First-principles data

Crystal	Space group	Case	Functional	Result
Y5As4Te	Immm	-	r²SCAN+rVV10	elastic modulus c11 152 GPa; elastic modulus c12 23.9 GPa; elastic modulus c13 67.3 GPa; elastic modulus c22 194 GPa; elastic modulus c23 23.5 GPa; elastic modulus c33 150 GPa
TiMnCo2Ir2In2	P-4m2	-	r2SCAN	Mn quadrupolar coupling magnitude 1.90 MHz; Mn NQR frequency ν_NQR (highest line) 0.570 MHz; Vzz(Co) -1.57 ×10²¹ V/m²; quadrupole asymmetry parameter for cobalt 0.01; Co quadrupolar coupling magnitude 15.9 MHz; Co NQR frequency ν_NQR (highest line) 3.42 MHz
MgInBr3	Pnma	-	r²SCAN+rVV10	shear modulus G 11.9 GPa; E 30.1 GPa; Poisson's ratio (μ) 0.26; density ρ 4.47 g cm⁻³; bulk modulus under hydrostatic loading 20.7 GPa; A^U 0.62
Ca2Au3Zn4Al	P-4m2	-	r2SCAN	ρλ along the worst axis 22.9 ×10⁻¹⁶ Ω m²
KTcCl3	C2/c	-	r²SCAN with spin–orbit coupling	valence-band spin splitting 0.00 meV; VB spin-splitting coefficient α 0.00 eV Å; CB spin splitting 0.00 meV; conduction band spin splitting parameter αc 0.00 eV Å
Tl3Fe2Br8	P1	-	r²SCAN+U+rVV10	E_above_hull 62 meV atom⁻¹; density ρ 5.26 g cm⁻³; heat of formation with spin-orbit effects included -0.758 eV per atom
Ir2Cu2Zn3	P-1	193Ir Mössbauer spectrum	r2SCAN	δ(Ir) relative to metallic Ir -0.14 mm/s
Pt2ZnGa4	R-3m	-	r2SCAN	real part of the dielectric constant at a wavelength of 633 nm -12; imaginary permittivity ε″ at 633 nm 11
Li2PbUBr8	P-1	-	r²SCAN+U	electron band mass 30.00 m_e
TiNi2Ga2	Pmmn	-	r2SCAN	ε2 at 0.5 eV excluding the intraband (Drude) term 35; ε2 at 0.75 eV excluding the intraband (Drude) term 36; ε2 at 1 eV excluding the intraband (Drude) term 31; ε2 at 1.25 eV excluding the intraband (Drude) term 24; ε2 at 1.5 eV excluding the intraband (Drude) term 27; ε2 at 2 eV excluding the intraband (Drude) term 18
Y3Pt12Sn	P4/mmm	-	r2SCAN	atomic volume 17.0 Å^3/atom
RuPdGaAl	Pmmm	-	r2SCAN	Vzz(Ru) 0.93 ×10²¹ V/m²; quadrupole asymmetry parameter for ruthenium 0.29; Ru quadrupolar coupling magnitude 10.3 MHz; Ru NQR frequency ν_NQR (highest line) 3.05 MHz; Vzz(Pd) 6.10 ×10²¹ V/m²; quadrupole asymmetry parameter for palladium 0.08
Na2TlSnBr6	R3	-	r²SCAN+rVV10	calculated energy gap 0.20 eV
CoNi14Al	Amm2	-	r2SCAN	Vzz(Co) -3.86 ×10²¹ V/m²; quadrupole asymmetry parameter for cobalt 0.50; Co quadrupolar coupling magnitude 39.2 MHz; Co NQR frequency ν_NQR (highest line) 8.18 MHz; Vzz(Al) 0.14 ×10²¹ V/m²; quadrupole asymmetry parameter for aluminum 0.26
La2YbNbO6	P2_1/c	-	r2SCAN	opposite-spin valence band edge below the VBM 0.24 eV; energy of the other spin channel's band edge above the conduction band minimum 0.22 eV
K2HgCl4·H2O	Pbam	-	r2SCAN	K/G 2.14; longitudinal wave velocity 2.95 km/s; shear sound velocity 1.58 km/s; Debye sound velocity vD 1.77 km/s; Debye temperature 190 K; minimum phonon thermal conductivity 0.44 W m-1 K-1
Zn2Ga2Sn	I4/mmm	-	r2SCAN	unscreened Drude plasma energy 8.50 eV; lowest principal unscreened plasma frequency 7.17 eV; lowest plasmon energy 13.44 eV; negative of the ratio of the real to the imaginary part of the permittivity at 633 nm 1.1; solar energy absorption of an opaque layer 18 %; luminous transmittance T_lum for a 10 nm thin film 8 %
Pt2NiGa	P4/mmm	-	r2SCAN	d ln M/d ln V 1.16; bulk modulus under hydrostatic loading 222 GPa
Zr2Pt2Ge	P4/mbm	-	r2SCAN	density of states at the Fermi energy 0.40 per eV per atom
BaCaCuSb2	Cmc2_1	-	HSE06	calculated energy gap 0.00 eV
Zr2RhGa	P2_1/m	-	r2SCAN	Zr 4d projected DOS at the Fermi level (states/eV per Zr atom) 1.08; Rh 4d projected DOS at the Fermi level (states/eV per Rh atom) 0.43; Ga 4s projected DOS at the Fermi level (states/eV per Ga atom) 0.031; Ga 4p projected DOS at the Fermi level (states/eV per Ga atom) 0.42
SrMgRh	Pnma	-	r2SCAN	reflectivity for light of wavelength 450 nm 55 %; reflectivity for light of wavelength 550 nm 53 %; reflectivity for light of wavelength 633 nm 54 %; reflectivity for light of wavelength 650 nm 54 %
HgPuV2O8	C2/m	-	HSE06	calculated lowest direct bandgap 3.21 eV
La4Ir2S	C2/m	-	r2SCAN	ε2 at 0.5 eV excluding the intraband (Drude) term 38; ε2 at 0.75 eV excluding the intraband (Drude) term 26; ε2 at 1 eV excluding the intraband (Drude) term 28; ε2 at 1.25 eV excluding the intraband (Drude) term 17; ε2 at 1.5 eV excluding the intraband (Drude) term 11; ε2 at 2 eV excluding the intraband (Drude) term 6.5
YRhZn4	F-43m	-	r2SCAN	minimum Zn–Zn interatomic distance 2.51 angstrom; Rh–Zn nearest-neighbor distance 2.97 angstrom; Y–Zn nearest-neighbor distance 2.98 angstrom
Rb4CdV5O15Cl	P4	-	r2SCAN	Vzz(Rb) -4.02 ×10²¹ V/m²; quadrupole asymmetry parameter for rubidium 0.32; Rb quadrupolar coupling magnitude 13.0 MHz; Rb NQR frequency ν_NQR (highest line) 6.60 MHz; Vzz(Cd) 9.03 ×10²¹ V/m²; quadrupole asymmetry parameter for cadmium 0.00
Ra2Ag5CmS6	C2/m	-	r²SCAN shifted to the HSE06 gap	long-wavelength index of refraction 2.51; ε∞ 6.32; index of refraction n for 589 nm light 2.72; long-wavelength birefringence 0.086; Δn at 589 nm 0.098; absorption threshold for vertical transitions at α = 1 μm⁻¹ 2.49 eV
Hf2Ti2N3	C2/m	-	r2SCAN	elastic modulus c11 385 GPa; elastic modulus c12 160 GPa; elastic modulus c13 169 GPa; elastic modulus c22 440 GPa; elastic modulus c23 95.1 GPa; elastic modulus c33 412 GPa
ordered ScPd2Ge0.5Si0.5	Amm2	-	r2SCAN	CIELAB lightness L* 76; a* coordinate in CIELAB color space 0.00; b* 2; chroma C* 2
Hf2Zr3Rh2	C2/m	-	r2SCAN	atomic volume 20.4 Å^3/atom
Sc2MgPd4Ga	R-3m	-	r2SCAN	ε2 at 0.5 eV excluding the intraband (Drude) term 65; ε2 at 0.75 eV excluding the intraband (Drude) term 39; ε2 at 1 eV excluding the intraband (Drude) term 30; ε2 at 1.25 eV excluding the intraband (Drude) term 12; ε2 at 1.5 eV excluding the intraband (Drude) term 5.8; ε2 at 2 eV excluding the intraband (Drude) term 5.6
AgAl5	P-3m1	-	r2SCAN	ρλ along the worst axis 9.80 ×10⁻¹⁶ Ω m²